Simulation summary

compound, space group, method, formation enthalpy [eV per atom]
MgInAlF6, P312, r²SCAN, -3.37
Ac2MgMoO6, No. 2, r²SCAN+U, -3.19